surface step CH3C(O)NCH* + O* → CH3C(O)NC* + OH* on the (10-15) face of ruthenium / harmonic transition-state theory on optB88-vdW//rev-vdW-DF2 (remark: the same calculation in rev-vdW-DF2 missed its lab check on barriers) / log10 of the forward reaction rate per site in s⁻¹ at unit coverages and 200 °C: -1.5 / log10 of the forward reaction rate per site in s⁻¹ at unit coverages and 300 °C: 1.1 / log10 of the forward reaction rate per site in s⁻¹ at unit coverages and 400 °C: 2.9 / log10 of the site-normalized backward rate constant in s⁻¹ at unit coverages, 300 °C: 0.6
an adlayer of PF3 on Si-terminated Mo3Si(110), 1.35 nm² cell / r2SCAN+rVV10//rev-vdW-DF2 (remark: not checked against measurements) / integral adsorption energy per adsorbate at 5.2 nm⁻² (negative if bound): -1.49 eV / integral adsorption energy per adsorbate at 5.9 nm⁻² (negative if bound): -1.45 eV
the second transition state in the aqueous cleavage of the Si-O bond of Si(CH2NH2)(OH)2-OSiH3 (a cluster model of a low-k film or a silane's monolayer) by water (helped by H3PO4), 3 further explicit waters, etchant at 1 mol/L, associative path; at this point: H transfer / ωB97M-V/SMD//B3LYP-D4 / Si-O WBO (bond to leaving group): 0.52 / IAO partial charge of the central Si: 1.77 e / leaving O atom charge (IAO): -0.99 e
bare monoclinic ZrO2(-111), N atom (bonded to H and 2 Si, and to Zr of the surface; donating an H bond to O) of intact adsorbed SiMe3(NHSiMe3), coverage 0.75 per nm² / PBEsol ΔSCF on r2SCAN+rVV10 geometries (remark: its lab check passed, but had no case like this; at best metastable, as a reacted form is lower) / N 1s core ionization energy (relative to the vacuum level of the surface with no adsorbate, calibrated using one experimental peak): 403.33 eV